Calculated properties

Formula	Functional	Remark	Result
SiC glass (atomic ratio Si:C = 30:70, 2.154 g/cm3)	r2SCAN+rVV10	a learned potential made the glass; this method failed its lab check; its conductivities tend to be low	AF thermal conductivity at 600 K 1.21 W/(m K)
amorphous Zr64Lu18La13Hf5 oxide	r2SCAN+rVV10	a learned potential made the glass; this method failed its lab check; its conductivities tend to be low	AF thermal conductivity at 100 K 0.428 W/(m K); AF thermal conductivity at 150 K 0.597 W/(m K); AF thermal conductivity at 200 K 0.717 W/(m K); AF thermal conductivity at 250 K 0.800 W/(m K); AF thermal conductivity at 400 K 0.929 W/(m K); AF thermal conductivity at 500 K 0.967 W/(m K)
amorphous Ge40Te42Se18	r2SCAN+rVV10	a learned potential made the glass	mass density ρ<sub>m</sub> 5.15 g/cm³
Sn<sub>0.8</sub>Ge<sub>0.2</sub>O<sub>x</sub> glass	r2SCAN+rVV10	a learned potential made the glass	mass density ρ<sub>m</sub> 6.23 g/cm³
non-crystalline Fe<sub>0.59</sub>P<sub>0.23</sub>W<sub>0.11</sub>Nb<sub>0.07</sub>	r2SCAN	a learned potential made the glass	dens. 8.721 g/cm³; average coordination number Z 11.88; average nearest-neighbor bond length 2.609 angstrom; formation energy relative to the pure elements -0.110 eV per atom
In<sub>0.59</sub>Al<sub>0.32</sub>Zn<sub>0.09</sub>O<sub>1.46</sub> glass	r2SCAN+rVV10	a learned potential made the glass	harmonic phonon specific heat at 100 K 0.181 J/(g K); harmonic phonon specific heat at 150 K 0.270 J/(g K); harmonic phonon specific heat at 200 K 0.340 J/(g K); harmonic phonon specific heat at 250 K 0.393 J/(g K); harmonic phonon specific heat at room temperature 0.433 J/(g K); harmonic phonon specific heat at 400 K 0.485 J/(g K)
non-crystalline Co<sub>0.62</sub>B<sub>0.22</sub>Zr<sub>0.16</sub>	r2SCAN	a learned potential made the glass	harmonic phonon specific heat at 500 K 0.439 J/(g K); harmonic phonon specific heat at 600 K 0.447 J/(g K)
ZnInGaO<sub>x</sub> glass (Zn:In:Ga = 49:35:16)	r2SCAN+rVV10	a learned potential made the glass	glass-limit thermal conductivity at room temperature from Cahill's formula 0.93 W/(m K); glass-limit thermal conductivity from Cahill's formula for T ≫ Θ<sub>D</sub> 1.0 W/(m K); P-wave velocity V<sub>P</sub> 5.03 km s⁻¹; transverse acoustic velocity 2.49 km s⁻¹